Crystal, Space group, Case, Method, E_form [eV per atom], expt.
tetragonal Fe2ErSi2, #139, non-spin-polarized, PBE, -0.68, -
hexagonal NiLaAs, #194, -, r2SCAN, -1.18, -
MoFeB, Pnma, -, r2SCAN, -0.33, -
orthorhombic V2BO4, #44, -, PBE, -2.17, -
monoclinic ordered Na0.75Li0.25ReO4, #10, -, HSE06, -1.80, -
hexagonal Cu2BaLi2P2, #194, -, HSE06, -0.76, -
rhombohedral NbTaCN, #160, -, r2SCAN, -0.92, -
tetragonal Sn2NiSrSb, #107, -, r2SCAN, -0.47, -
tetragonal lithium sulphate, #121, -, r2SCANh, -1.97, "Li2SO4 (P21/c): formation enthalpy = -1436.4 kJ/mol (298.15 K, solution calorimetry)"
orthorhombic AlAgMg, #63, -, r2SCAN, -0.15, -
BaFeO3, C2/m, -, r2SCAN, -2.25, -
tetragonal Mn2CsP2, #139, -, r2SCAN, -0.68, -